DFT results

[rev-vdW-DF2] (100)-oriented InIr2Nb2 surface in P4/mbm, 11.5 Å thick film: electronic density of states near the Fermi level (within about 0.2 eV) = 0.818 states/eV per atom
[r2SCAN] SnPd2Ca, slab model of the (001) surface, ≈11-Å-thick layer with the outermost Ca substituted by Cd, indices in the ordered crystal's lattice basis: electronic density of states near the Fermi level (within about 0.2 eV) = 0.469 states/eV per atom
[LDA] (110)-oriented Bi2SnZn surface in I-42d, 6.9 Å thick film: electronic density of states near the Fermi level (within about 0.2 eV) = 0.192 states/eV per atom
[PBEsol] (101)-oriented In4Rh5Nb surface in P4/mmm, 11.9 Å thick film: electronic density of states near the Fermi level (within about 0.2 eV) = 0.605 states/eV per atom
[LDA] (101)-oriented ZnTi surface in P4/mmm, 13.5 Å thick film: electronic density of states near the Fermi level (within about 0.2 eV) = 1.258 states/eV per atom
[optB88-vdW] (0001)-oriented InNi3 surface in P63/mmc, 4.2 Å thick film: electronic density of states near the Fermi level (within about 0.2 eV) = 1.312 states/eV per atom, spin polarization near EF = -65.28 %, largest local magnetic moment (spin contribution) = 0.408 Bohr magnetons
[PBEsol] (110)-oriented CrNb3 surface in Fm-3m, 11.2 Å thick film: electronic density of states near the Fermi level (within about 0.2 eV) = 1.188 states/eV per atom
[PBEsol] Al5Sc4Mg in P4/mmm: electronic density of states near the Fermi level (within about 0.2 eV) = 0.573 states/eV per atom
[HSE06] Ti2Al5 in C2/m, (100) surface, 5.7 Å film: electronic density of states near the Fermi level (within about 0.2 eV) = 0.600 states/eV per atom
[r2SCAN] (10-10)-oriented SnIrSc surface in P-62m, 19.5 Å thick film: electronic density of states near the Fermi level (within about 0.2 eV) = 0.534 states/eV per atom
[r2SCAN+D3(BJ)-ATM] (10-10)-oriented Zn3Mg6Sr2 surface in P-62m, 7.4 Å thick film: electronic density of states near the Fermi level (within about 0.2 eV) = 0.786 states/eV per atom
[r2SCAN] AlZn2Y2 in P4/mbm: electronic density of states near the Fermi level (within about 0.2 eV) = 0.808 states/eV per atom